DFT results

According to r2SCAN+rVV10, Zn$_2$TeSe in P-4m2, #115 has a zinc 3d occupation number per atom of 10, a centre of gravity of the occupied Zn 3d states with respect to the top of the valence band of -6.81 eV, a tellurium 5s occupation number per atom of 1.9, a centre of gravity of the occupied Te 5s states with respect to the top of the valence band of -11.12 eV, a tellurium 5p occupation number per atom of 5.1 and a centre of gravity of the occupied Te 5p states with respect to the top of the valence band of -2.35 eV.
According to r2SCAN+rVV10, C$_{14}$H$_{12}$N$_2$O$_6$ in P2$_1$/c, #14 has a nitrogen 2p occupation number per atom of 1.9 and a centre of gravity of the occupied N 2p states with respect to the top of the valence band of -7.61 eV.
At the r²SCAN level, VCu$_2$KS$_4$ in Ama2, #40 shows a sulfur 3p occupation number per atom of 4.7 and a centre of gravity of the occupied S 3p states with respect to the top of the valence band of -3.27 eV.
At the r²SCAN level, NiTbSb$_2$ in P4/nmm, #129 shows an antimony 5p occupation number per atom of 3.5 and an antimony 5p band centre (filled states only, Fermi level at zero) of -3.36 eV.
At the r²SCAN level, Al$_5$Ag$_5$Mg$_2$ in Pmmm, #47 shows a silver 4d occupation number per atom of 9.8, a silver 4d band centre (filled states only, Fermi level at zero) of -5.95 eV, an aluminum 3p occupation number per atom of 2.8 and an aluminum 3p band centre (filled states only, Fermi level at zero) of -3.68 eV.
According to r2SCAN+rVV10, Cs2Co2PdSe4 in Fmmm has a selenium 4p occupation number per atom of 4.7 and a centre of gravity of the occupied Se 4p states with respect to the top of the valence band of -3.34 eV.
At the r²SCAN level, RhCdNa$_2$F$_8$ in Cmmm, #65 shows a cadmium 4d occupation number per atom of 9.9, a centre of gravity of the occupied Cd 4d states with respect to the top of the valence band of -5.86 eV, a rhodium 4d occupation number per atom of 6.6, a centre of gravity of the occupied Rh 4d states with respect to the top of the valence band of -3.30 eV, a fluorine 2p occupation number per atom of 5.6 and a centre of gravity of the occupied F 2p states with respect to the top of the valence band of -3.16 eV.
According to r2SCAN+rVV10, C$_{11}$H$_{14}$O$_3$S$_2$ in P2$_1$, #4 has a carbon 2p occupation number per atom of 2.9, a centre of gravity of the occupied C 2p states with respect to the top of the valence band of -4.69 eV, a hydrogen 1s occupation number per atom of 0.7, a centre of gravity of the occupied H 1s states with respect to the top of the valence band of -5.30 eV, an oxygen 2p occupation number per atom of 4.7 and a centre of gravity of the occupied O 2p states with respect to the top of the valence band of -3.62 eV.